Calculated properties

organosilicate glass (SiCOH) with one methyl group to each Si (modelled as Si22C22O33H66), one Kr atom, at one cell's lowest site, centred 2.64 Å from the nearest atom of the undisturbed glass, closest contact Kr to H 2.80 Å, at rest
functional: r²SCAN+rVV10
remark: the glass is a bond-switching model
highest harmonic frequency from the guest-only partial Hessian: 70 cm-1
harmonic vibrational frequency of the guest's 2nd highest mode with the glass atoms frozen: 50 cm-1
harmonic vibrational frequency of the guest's 3rd highest mode with the glass atoms frozen: 50 cm-1

a-GeS₂, one NH3 molecule, static structure, most stable location in one simulation box, center-to-nearest-atom distance in undisturbed glass: 2.07 Å, shortest contact: N···Ge 1.98 Å
functional: r²SCAN+rVV10
remark: a learned potential made the glass; bonds of the glass change
highest harmonic frequency from the guest-only partial Hessian: 3400 cm-1
harmonic vibrational frequency of the guest's 2nd highest mode with the glass atoms frozen: 3170 cm-1
harmonic vibrational frequency of the guest's 3rd highest mode with the glass atoms frozen: 3080 cm-1
harmonic vibrational frequency of the guest's 4th highest mode with the glass atoms frozen: 1580 cm-1
harmonic vibrational frequency of the guest's 5th highest mode with the glass atoms frozen: 1540 cm-1
harmonic vibrational frequency of the guest's 6th highest mode with the glass atoms frozen: 1300 cm-1

a-GeO₂, one H2 molecule, at one cell's bottleneck, in a ring of 7 Ge and 7 O atoms, centred 2.31 Å from the nearest atom of the undisturbed glass, closest contact H to O 2.49 Å, at the transition state
functional: r²SCAN+rVV10
remark: a learned potential made the glass; one of the path's saddles is unconfirmed, so the barrier may be too low
highest harmonic frequency from the guest-only partial Hessian: 4400 cm-1
harmonic vibrational frequency of the guest's 2nd highest mode with the glass atoms frozen: 530 cm-1
harmonic vibrational frequency of the guest's 3rd highest mode with the glass atoms frozen: 400 cm-1
harmonic vibrational frequency of the guest's 4th highest mode with the glass atoms frozen: 320 cm-1
harmonic vibrational frequency of the guest's 5th highest mode with the glass atoms frozen: 240 cm-1

a-Y₂Si₂O₇, one N2 molecule, static structure, most stable location in one simulation box, center-to-nearest-atom distance in undisturbed glass: 2.6 Å, shortest contact: N···O 2.52 Å
functional: r²SCAN+rVV10
remark: a learned potential made the glass
highest harmonic frequency from the guest-only partial Hessian: 2450 cm-1
harmonic vibrational frequency of the guest's 2nd highest mode with the glass atoms frozen: 250 cm-1
harmonic vibrational frequency of the guest's 3rd highest mode with the glass atoms frozen: 220 cm-1
harmonic vibrational frequency of the guest's 4th highest mode with the glass atoms frozen: 180 cm-1
harmonic vibrational frequency of the guest's 5th highest mode with the glass atoms frozen: 160 cm-1
harmonic vibrational frequency of the guest's 6th highest mode with the glass atoms frozen: 110 cm-1

amorphous SiOₓ with x = 1.5 (modelled as Si44O66), one He atom, at one cell's lowest site, centred 3.1 Å from the nearest atom of the undisturbed glass, closest contact He to O 3.11 Å, at rest
functional: r²SCAN+rVV10
remark: the glass is a bond-switching model
highest harmonic frequency from the guest-only partial Hessian: 90 cm-1
harmonic vibrational frequency of the guest's 2nd highest mode with the glass atoms frozen: 80 cm-1
harmonic vibrational frequency of the guest's 3rd highest mode with the glass atoms frozen: 60 cm-1

porous organosilicate glass (SiCOH) with a CH3:Si ratio of 2:3 (Si₂₇C₁₈O₄₅H₅₄ model), one NO molecule, at the transition state in the bottleneck of one simulation cell, centered 3.03 Å from the nearest atom of the unperturbed glass, shortest contact O···H 2.99 Å
functional: r²SCAN+rVV10
remark: the glass is a bond-switching model; the search can miss sites where the gas takes an electron or reacts; a lower path may be missing; the top is approximate, as no saddle converged
highest harmonic frequency from the guest-only partial Hessian: 1990 cm-1
harmonic vibrational frequency of the guest's 2nd highest mode with the glass atoms frozen: 60 cm-1
harmonic vibrational frequency of the guest's 3rd highest mode with the glass atoms frozen: 50 cm-1
harmonic vibrational frequency of the guest's 4th highest mode with the glass atoms frozen: 40 cm-1

a-GeSe₂, one H2O molecule, static structure, most stable location in one simulation box, center-to-nearest-atom distance in undisturbed glass: 3.13 Å, shortest contact: H···Se 2.61 Å
functional: r²SCAN+rVV10
remark: a learned potential made the glass
highest harmonic frequency from the guest-only partial Hessian: 3790 cm-1
harmonic vibrational frequency of the guest's 2nd highest mode with the glass atoms frozen: 3660 cm-1
harmonic vibrational frequency of the guest's 3rd highest mode with the glass atoms frozen: 1570 cm-1
harmonic vibrational frequency of the guest's 4th highest mode with the glass atoms frozen: 360 cm-1
harmonic vibrational frequency of the guest's 5th highest mode with the glass atoms frozen: 280 cm-1
harmonic vibrational frequency of the guest's 6th highest mode with the glass atoms frozen: 210 cm-1

a-As₂Se₃, one HF molecule, at the transition state in the bottleneck of one simulation cell, centered 2.06 Å from the nearest atom of the unperturbed glass, shortest contact H···Se 2.03 Å
functional: r²SCAN+rVV10
remark: a learned potential made the glass; a lower path may be missing
highest harmonic frequency from the guest-only partial Hessian: 2920 cm-1
harmonic vibrational frequency of the guest's 2nd highest mode with the glass atoms frozen: 690 cm-1
harmonic vibrational frequency of the guest's 3rd highest mode with the glass atoms frozen: 670 cm-1
harmonic vibrational frequency of the guest's 4th highest mode with the glass atoms frozen: 280 cm-1
harmonic vibrational frequency of the guest's 5th highest mode with the glass atoms frozen: 210 cm-1